[RPBE] Pd4GeSb [Pnma], (001) surface plane: work function = 4.5 eV
[r2SCAN+rVV10] Sc2In4O9 [P-3c1]: mass density = 6.23 g/cc, decomposition energy (negative if stable) = 37 meV per atom, atomisation energy per atom = 5.52 eV atom⁻¹
[HSE06+D3] SrCuScTe3 [Cmcm]: theoretical band gap = 0.8 eV
[an optimally tuned hybrid (PBE-based, with a spin-orbit correction)] Bi6MoO12 [R-3]: theoretical lowest direct band gap minus fundamental band gap from the optimally tuned hybrid = 0.37 eV
[DFT-HSE06] Zn4Fe4Rh3SiO16 [P-1]: largest atom-resolved magnetic moment = 4.04 μ_B, magnetization = 0.00 T, ferromagnetic stabilization energy relative to the lowest competing magnetic order = -5 meV per magnetic atom
[DFT-r2SCAN] Ti2P [P-62m], (11-21) surface plane (remark: on the second side of (11−21), with the saddle 1.29 eV below the gas): energy barrier for dissociating gaseous H2O on the surface (r²SCAN) = 0.00 eV
[DFT-r2SCAN] La3Ni4Si4 [Immm]: C adsorption energy (r2SCAN) = 1.641 eV, energy of adsorption of CH3 (r²SCAN meta-GGA) = -0.05 eV, r2SCAN adsorption energy of C relative to that of CH3 = 1.69 eV
[DFT-r2SCAN] ZrTiMo [Imma]: mass density = 7.04 g/cc, decomposition energy (negative if stable) = 22 meV per atom, atomisation energy per atom = 5.40 eV atom⁻¹, N(E_F) = 1.14 per eV per atom